First-principles data

HSE06 on r2SCAN geometries gives SiC (polytype 3C, space group F-43m, dopant Te, C-site dopant occupancy 3.12%, concentration 1.5×10²¹ cm⁻³) (periodically repeated neutral dopants, lattice constants fixed at the undoped r2SCAN values, no SOC) (remark: this method missed its lab check) a calculated doping-induced change in the separation of the host-like conduction and valence band edges of -0.341 eV.
TASK on r2SCAN geometries gives In-site-doped InAs (F-43m) with 2.8×10²⁰ Cd atoms per cm³ (1.56% of that sublattice) (ordered doping with neutral centers, lattice parameters constrained to undoped r2SCAN+rVV10 values, excluding spin-orbit coupling) (remark: the same calculation in HSE06 missed its lab check) a calculated doping-induced change in the separation of the host-like conduction and valence band edges of -0.011 eV.
r2SCAN on r2SCAN+rVV10 geometries gives 2H-MoSe2:V (P63/mmc, [V] = 3.2×10²⁰ cm⁻³, 2% of Mo sites) (layered bulk crystal, periodic neutral dopants, pristine r2SCAN+rVV10 cell, no SOC) (remark: the same calculation in HSE06 missed its lab check) a calculated doping-induced change in the separation of the host-like conduction and valence band edges of -0.026 eV.
TASK on r2SCAN geometries gives ZnO (P63mc) with Ti on 2.78% of the Zn sites (1.2×10²¹ cm⁻³) (periodic array of neutral dopants, at the undoped r2SCAN lattice, no spin-orbit coupling) (remark: the same calculation in HSE06 missed its lab check; dopant states pin the Fermi level, so the carrier count is an estimate) a calculated doping-induced change in the separation of the host-like conduction and valence band edges of -0.059 eV.
r2SCAN gives ZnO (P63mc) with Mo on 2.78% of the Zn sites (1.2×10²¹ cm⁻³) (periodic array of neutral dopants, at the undoped r2SCAN lattice, site symmetry 3m, no spin-orbit coupling) (remark: the same calculation in HSE06 missed its lab check) a calculated doping-induced change in the separation of the host-like conduction and valence band edges of -0.049 eV.
HSE06 on r2SCAN geometries predicts that bulk SnO2 (P42/mnm) in which Ta substitutes for 6.25 mol% of the Sn (dopant density 1.7×10²¹ cm⁻³) (periodically repeated neutral dopants, lattice constants fixed at the undoped r2SCAN values, no SOC) (remark: this method missed its lab check) has a calculated doping-induced change in the separation of the host-like conduction and valence band edges of 0.029 eV.
HSE06 on r2SCAN geometries predicts that SiC (polytype 3C, space group F-43m, dopant P, Si-site dopant occupancy 3.7%, concentration 1.8×10²¹ cm⁻³) (periodically repeated neutral dopants, lattice constants fixed at the undoped r2SCAN values, no SOC) (remark: this method missed its lab check) has a calculated doping-induced change in the separation of the host-like conduction and valence band edges of -0.078 eV.
TASK on r2SCAN geometries predicts that InGaZnO4 (space group R3m) doped with 3.1×10²¹ cm⁻³ Ti on 25% of the In sites (crystal with separate Ga and Zn layers, neutral dopants in a periodic supercell, undoped r2SCAN lattice parameters, without SOC) (remark: the same calculation in HSE06 missed its lab check; dopant states pin the Fermi level, so the carrier count is an estimate) has a calculated doping-induced change in the separation of the host-like conduction and valence band edges of 0.222 eV.
LAK on r2SCAN+rVV10 geometries predicts that 2H-MoSe2:Cl (P63/mmc, [Cl] = 6.7×10²⁰ cm⁻³, 2.08% of Se sites) (layered bulk crystal, periodic neutral dopants, pristine r2SCAN+rVV10 cell, no SOC) (remark: the same calculation in HSE06 missed its lab check) has a calculated doping-induced change in the separation of the host-like conduction and valence band edges of -0.027 eV.
LAK on r2SCAN geometries predicts that ZnO (P63mc) with S on 2.78% of the O sites (1.2×10²¹ cm⁻³) (periodic array of neutral dopants, at the undoped r2SCAN lattice, no spin-orbit coupling) (remark: the same calculation in HSE06 missed its lab check) has a calculated doping-induced change in the separation of the host-like conduction and valence band edges of 0.017 eV.
r2SCAN predicts that 4H-SiC (P63mc) at a substitutional Te doping level of 3.8×10²⁰/cm³ (0.781% of Si lattice sites) (neutral dopant in a periodic supercell, hexagonal site with 4 C neighbors, undoped r2SCAN lattice parameters, 3m site symmetry, without SOC) (remark: not checked against measurements; another form is close in energy, and other methods may prefer it; other states lie between the host-like edges) has a calculated doping-induced change in the separation of the host-like conduction and valence band edges of 0.010 eV.
r2SCAN gives InP (F-43m) with C on 3.7% of the P sites (7.3×10²⁰ cm⁻³) (periodic array of neutral dopants, at the undoped r2SCAN+rVV10 lattice, no spin-orbit coupling) (remark: the same calculation in HSE06 missed its lab check) a calculated doping-induced change in the separation of the host-like conduction and valence band edges of -0.146 eV.
TASK on r2SCAN geometries gives Ge-site-doped SiGe (F-43m) with 2.2×10²⁰ C atoms per cm³ (0.926% of that sublattice) (atomically ordered alloy, neutral dopants on a regular lattice, r2SCAN cell of the dopant-free crystal, SOC off) (remark: the same calculation in HSE06 missed its lab check) a calculated doping-induced change in the separation of the host-like conduction and valence band edges of -0.006 eV.
HSE06 on r2SCAN geometries gives Ge (Fd-3m) with Ga on 1.56% of the Ge sites (6.8×10²⁰ cm⁻³) (periodic array of neutral dopants, at the undoped r2SCAN lattice, no spin-orbit coupling, conduction band edge taken at L) (remark: this method missed its lab check; the band edge that is followed isn't the host's outermost in this method) a calculated doping-induced change in the separation of the host-like conduction and valence band edges of -0.048 eV.
r2SCAN gives 3C-SiC (F-43m) with Te on 3.7% of the C sites (1.8×10²¹ cm⁻³) (periodic array of neutral dopants, at the undoped r2SCAN lattice, no spin-orbit coupling) (remark: the same calculation in HSE06 missed its lab check; its carriers just fill a band of the ordered array, and might be free in a random alloy) a calculated doping-induced change in the separation of the host-like conduction and valence band edges of -0.543 eV.
TASK on r2SCAN geometries gives SiGe (F-43m) with Ga on 6.25% of the Ge sites (1.5×10²¹ cm⁻³) (ordered alloy, periodic array of neutral dopants, at the undoped r2SCAN lattice, no spin-orbit coupling) (remark: the same calculation in HSE06 missed its lab check) a calculated doping-induced change in the separation of the host-like conduction and valence band edges of -0.086 eV.